Calculated properties

According to r2SCAN on r2SCAN+rVV10 geometries, a free-standing (112) film of 8 cation layers cut from tetragonal (P42/nmc) ZrO2 (indexed on a 3.6 × 3.6 × 5.2 Å cell, with 1 × (O replaced by 2 F) on each face per 37 Å² cell) (remark: not checked against measurements; the bare film is only metastable; it may have no barrier to the lower form; only metastable) has an energy change from the bare film (per O replaced by 2 F, taking up HF and giving off H2O, negative if favorable) of -3.114 eV.

According to PBEsol on HSE06 geometries, a cobalt-for-gallium substitution (Co_Ga) in InGaZnO₄ [P2/m] (Ga and Zn ordered in rows, charge -1, spin 3/2, about Cs symmetry, nucleus: Co with 5 O at 2.00 to 2.26 Å, part of the defect and with the most spin) (remark: transition-metal guests' couplings missed their lab check; the orbital term is left out, and may be large) has an isotropic ⁵⁹Co hyperfine coupling a of -128 MHz and an axial ⁵⁹Co hyperfine coupling b (A∥ = a + 2b) of -16.0 MHz.

According to hybrid DFT (HSE06), the complex formed by a titanium-for-hafnium substitution and an interstitial lithium atom (Ti_Hf–Liᵢ) in monoclinic HfO₂ (charge 0, spin 1/2, about C1 symmetry, nucleus: Ti with 7 O at 2.02 to 2.41 Å and 1 Li at 2.31 Å, part of the defect and with the most spin) (remark: transition-metal guests' couplings missed their lab check; much of the isotropic part may be the PAW potential's error; the orbital term is left out, and may be large) has a principal ⁴⁷Ti hyperfine value (smallest in size) of 9.76 MHz, a principal ⁴⁷Ti hyperfine value (middle in size) of 47.2 MHz, a principal ⁴⁷Ti hyperfine value (largest in size) of 70.1 MHz and a core-polarization part of the isotropic ⁴⁷Ti hyperfine coupling of 60.2 MHz.

At the DFT (PBEsol) level, the band of the bend of OH bonded to Si (the higher in wavenumber of 2 such; one mode per cell) at the reacting site after the step O-H* + Hf(OiPr)4 → O-Hf(OiPr)3* + iPrOH on alpha-cristobalite SiO₂ (101) surface carrying 4.9 × 10¹⁴ single silanols/cm² (computational cell 1.6 nm² in area) (remark: not checked against measurements; another conformer than in r2SCAN+rVV10; the product may have lower forms; rough, from few k-points) shows an infrared intensity (per cell, summed over both in-plane directions) of 58 km/mol.

According to r2SCAN+rVV10, the reaction Si-H* + SiH3(NMe2) → Si-SiH3* + HNMe2 (ligand exchange on a hydrogen-ended surface) on H/Si(100)-(2×1) with one H at each end of every dimer (simulation box cross-sectional area: 1.18 nm2) has a H-N distance at the transition state (a bond that the reaction forms) of 1.07 Å, a Si-Si distance at the transition state (a bond that the reaction forms) of 3.21 Å, a Si-H distance at the transition state (a bond that the reaction breaks) of 2.26 Å and a Si-N distance at the transition state (a bond that the reaction breaks) of 1.86 Å.

At the DFT (r2SCAN) level, an extra Be atom in amorphous Ni55W45 (relaxed from the largest voids, mean over sites) (remark: a learned potential made the glass) shows a magnetic moment of Be (at rest) of 0 μB and a distance from Be to its nearest atom (at rest) of 2.06 Å.

At the DD-PBE0 on HSE06 geometries level, the complex formed by a germanium-for-yttrium substitution and an interstitial hydrogen atom (Ge_Y–Hᵢ) in cubic Y₂O₃ (charge -1, spin 1/2, on the Y site with 6 O at a mean 2.28 Å, about C1 symmetry, nucleus: Ge with 2 O at 1.92 to 1.93 Å, part of the defect and with the most spin) (remark: this charge is never the stable one; the isotropic part lacks core polarization) shows an isotropic ⁷³Ge hyperfine coupling a of 42.2 MHz and an axial ⁷³Ge hyperfine coupling b (A∥ = a + 2b) of -30.8 MHz.

According to r2SCAN+rVV10, vacancy-compensated Ba-doped ZrO₂ (monoclinic, P21/c) with 6.25% Ba on cation sites and 3.12% vacancies on O sites (lattice-matched to the polar phase's (111) plane under +2% biaxial strain, own minimum-energy orientation, cation disorder from a single Zr₃₀Ba₂O₆₂ SQS) (remark: not checked against measurements; the polar phase is strongly distorted) has an energy relative to the polar Pca21 film of -3.1 meV per formula unit.

According to DFT (r2SCAN), Zr migration by the vacancy mechanism in Ti3SiC2 [P63/mmc] (on Si's site, paired with a vacancy of Si) (remark: not checked against measurements; activation energies built on it missed their lab check) has a migration barrier (within the (001) plane) of 1.08 eV and a top of the highest hop in which the guest moves (above the lowest guest-vacancy pair) of 1.08 eV.

According to binary-encounter-Bethe (BEB) theory on G0W0 levels//ωB97X-D3(BJ), gaseous RhH(CO)2 (name: dicarbonylhydridorhodium) (remark: not checked against measurements) has a peak total electron-impact ionization cross section of 13.4 Å² and an electron energy at the peak of the ionization cross section of 82 eV.

At the RPBE//rev-vdW-DF2 level, SiH₃Cl(ads) → SiH₃(ads) + Cl(ads) on Si-terminated IrSi(011), axes b < a < c, at an Si precoverage of 7.6 nm⁻² (slab area 1.57 × 10⁻¹⁴ cm² per cell) (remark: the surface itself rearranges) shows a reverse activation barrier from the separately adsorbed products of 1.64 eV.

At the HSE06 at r2SCAN's lattice level, the complex formed by a magnesium-for-silicon substitution and a silicon-on-nitrogen antisite (Mg_Si–Si_N) in beta-Si₃N₄ (C1 geometry, q = -1) (remark: the structure may be metastable in r2SCAN) shows a mean distance from Mg to 3 N neighbours (for the defect's Mg) of 1.929 Å.